Computed values

## TiMo2RuN2 (Imm2)
GGA-PBEsol results
N(E) within ~0.4 eV of EF: 0.571 states/eV per atom

## ullmannite-type PdSbS, Ge on the Sb site, on 1 of 8 sublattice sites
r²SCAN results
remark: doubtful
N(E) within ~0.4 eV of EF: 0.384 states/eV per atom

## LiOs2AgO6 (R32), C on the O site (next to 1 Li and 2 Os), on 1 of 24 sublattice sites
GGA-PBEsol results
N(E) within ~0.4 eV of EF: 0.549 states/eV per atom

## Ca4AlBi (P4mm), Sr on the Ca site (5-fold site), on 1 of 16 sublattice sites
LAK results
remark: doubtful
N(E) within ~0.4 eV of EF: 0.584 states/eV per atom

## NaCl-type LuSe
GGA-PBEsol results
N(E) within ~0.4 eV of EF: 0.494 states/eV per atom

## MoRe3S4Te4 (R3m), neutral Te vacancy defect (next to 3 Re), supercell of 24 atoms
r²SCAN results
remark: doubtful
N(E) within ~0.4 eV of EF: 0.305 states/eV per atom

## Zr3CN2 (P-3m1), neutral N interstitial, 36-atom cell
GGA-PBEsol results
N(E) within ~0.4 eV of EF: 0.268 states/eV per atom

## Ta3WSi2 (C2), As on the Si site (next to 2 Si and 8 Ta), x_As = 8.33%
GGA-PBE results
N(E) within ~0.4 eV of EF: 0.639 states/eV per atom

## ordered PtGe0.125Si0.875 (Pm), As on the Si site (site 1 of 5), x_As = 14.3%
r²SCAN results
N(E) within ~0.4 eV of EF: 0.271 states/eV per atom

## ordered Hf0.25Zr0.75Si2 (C222)
PW91 results
N(E) within ~0.4 eV of EF: 0.345 states/eV per atom

## TiNbC2 (R-3m)
WC results
N(E) within ~0.4 eV of EF: 0.311 states/eV per atom

## HfWCN (P3m1)
GGA-PBE results
N(E) within ~0.4 eV of EF: 0.384 states/eV per atom

## NbWS2Se2 (Pm), P on the S site (site 1 of 4), x_P = 25%
r2SCAN+rVV10 results
remark: doubtful: the cells may differ in a second way, such as a distortion that only some of them made, so their differences needn't come from the stated change
N(E) within ~0.4 eV of EF: 0.452 states/eV per atom

## Co2Al5 (P63/mmc)
LAK results
N(E) within ~0.4 eV of EF: 0.242 states/eV per atom

## FeCoO4, two-dimensional (2D) nanosheet
WC results
N(E) within ~0.4 eV of EF: 0.691 states/eV per atom
electron spin polarization in an energy window around EF: -55.47 %
maximum local spin moment: 1.839 Bohr magnetons

## Mg3ZnIn2 (P-62m), neutral In vacancy, 36-atom cell
r2SCAN+SOC results
N(E) within ~0.4 eV of EF: 0.380 states/eV per atom

## Rb2SbBr6 (Fm-3m)
RPBE results
remark: doubtful
N(E) within ~0.4 eV of EF: 0.237 states/eV per atom

## Nb2CAs MAX phase (P63/mmc), N substituting for C, 1 in 8
r²SCAN results
N(E) within ~0.4 eV of EF: 0.349 states/eV per atom

## Si4GeC3 (P-43m), N on the C site, on 1 of 12 sublattice sites
SCAN results
N(E) within ~0.4 eV of EF: 0.056 states/eV per atom

## covellite CuS (P63/mmc)
r²SCAN results
N(E) within ~0.4 eV of EF: 0.299 states/eV per atom

## Al3N2P (P3m1)
GGA-PBE results
N(E) within ~0.4 eV of EF: 0.110 states/eV per atom

## C15 SrAl2, Ba on the Sr site, x_Ba = 12.5%
PBE+D3 results
N(E) within ~0.4 eV of EF: 0.491 states/eV per atom

## Fe3NiB2 (Cmcm), Ag on the Ni site, on 1 of 4 sublattice sites
GGA-PBEsol results
N(E) within ~0.4 eV of EF: 0.813 states/eV per atom
electron spin polarization in an energy window around EF: -20.86 %
net magnetic moment of the simulation cell (spin only): 21.8 Bohr magnetons
maximum local spin moment: 1.942 Bohr magnetons

## TiGeSi (Imm2)
revPBE results
N(E) within ~0.4 eV of EF: 0.550 states/eV per atom